Computed values

PBEsol on r2SCAN+rVV10 geometries gives a free-standing Hf0.5Zr0.5O2 slab (parent phase: monoclinic P21/c, orientation: (001), cation layers: 6) (Hf and Zr planes in alternation, 2×1 cell, bare slab, 1 Mg substituted for Hf and 1 O vacancy per 53 Å² cell, dopants at mid-thickness) (remark: not checked against measurements; its sign can depend on which middle layer the dopants took) a change in vacuum level difference upon doping (initially higher-E_vac face minus initially lower-E_vac face) of 0.27 eV.
r2SCAN on r2SCAN+rVV10 geometries gives a free-standing (-111) film of 6 cation layers cut from monoclinic (P21/c) Hf0.5Zr0.5O2 (Hf and Zr in alternate planes, with 2 H2O taken up on each face, doped with 1 Ge for Hf per 44 Å² cell, dopants in the second cation layer at the face with the higher vacuum level before doping) (remark: not checked against measurements; sensitive to the arrangement of H) a change in vacuum level difference upon doping (initially higher-E_vac face minus initially lower-E_vac face) of 0.02 eV.
r2SCAN on r2SCAN+rVV10 geometries gives a free-standing (001) film of 6 cation layers cut from polar orthorhombic (Pca21) Hf0.5Zr0.5O2 (polar axis c, Hf and Zr in alternate planes, 1×2 cell, with 2 × (OH⁻ added on the positive face and H⁺ added on the negative face), doped with 2 Sc for Hf and 1 O vacancy per 53 Å² cell, dopants in the outermost cation layer at the polarization's negative face) (remark: not checked against measurements; sensitive to the arrangement of H) a doping-induced change in the vacuum level difference (positive polar surface minus negative polar surface) of 0.07 eV.
r2SCAN+rVV10 predicts that a free-standing ZrO2 slab (parent phase: monoclinic P21/c, orientation: (-111), cation layers: 6) (with 2 H2O taken up on each face, doped with 1 Ti for Zr per 44 Å² cell, dopants in the second cation layer) (remark: not checked against measurements; sensitive to the arrangement of H) has a dopant-induced shift in the vacuum-level step ΔE_vac (dopant side minus far side) of 0.19 eV.